Formula, Case, Method, Remark, Result
"Ge(100)-(2×1), with one F on each dimer atom", "etch step (*Ge)2(*GeF)GeF + H2O(g) → (*Ge)2GeF(OH) + *GeHF (H2O breaking the Ge-Ge dimer bond), 1.28 nm² cell", RPBE//r2SCAN+rVV10, r2SCAN+rVV10 missed its lab check on barriers, forward barrier from the adsorbed state 0.85 eV; relative TS energy (separated reactants = 0) 0.68 eV; reverse activation barrier 0.61 eV
"Si(100)-(2×1), with one F on each dimer atom", "etch step (*Si)2SiF2 + Cl2(g) → (*Si)SiClF2 + *SiCl (Cl2 breaking the Si-Si back bond; once the site has reacted with 1 F2), 1.18 nm² cell", RPBE//r2SCAN+rVV10, "r2SCAN+rVV10 missed its lab check on barriers; a lower path may exist; for an etchant aimed at that atom, though a free one may go elsewhere", forward barrier from the adsorbed state 0.76 eV; relative TS energy (separated reactants = 0) 0.93 eV; overall activation energy (maximum energy increase from any state to any subsequent state) 0.93 eV
α-cristobalite SiO2(101) with 4.9 single silanols per nm², "reaction O-Si(SiCl3)Cl2* + iPrOH → O-Si(SiCl3)Cl(OiPr)* + HCl (co-reactant's ligand exchange; following O-H* + Si2Cl6 → O-Si(SiCl3)Cl2* + HCl; the grafted Si is bonded to one O of the surface; SiCl3 = trichlorosilyl), 1.63 nm² cell", rev-vdW-DF2//r2SCAN+rVV10, r2SCAN+rVV10 missed its lab check on barriers; a higher saddle may lie on the way, forward barrier from the adsorbed state 0.55 eV; relative energy of the TS (separated reactants = 0) -0.28 eV; back-reaction barrier from the surface-bound products 0.52 eV
a-Si3N4 surface at coverages of 4.3 nm⁻² for NH2 and 4.3 nm⁻² for NH, "etch step (*N)2(*NH)Si(NH2) + HF(g) → (*N)(*NH)SiF(NH2) + *NH (HF breaking the Si-N back bond (to *N), with a neighbouring group of the surface as the proton's relay), four-coordinate Si site, Si-N = 1.71/1.71/1.81/1.85 Å in the initial state, 1.85 Å bond dissociates, 1.16 nm² periodic cell", r2SCAN+rVV10, "this method missed its lab check on barriers; a higher saddle may lie on the way; its edge-sharing tetrahedra may be unusually reactive; one patch of a glass that a learned potential made; one site of one small amorphous model; the saddle covers only a later part of the step; the surface is metastable, as it has a lower form", activation energy relative to an intermediate 1.01 eV; relative TS energy (separated reactants = 0) -0.02 eV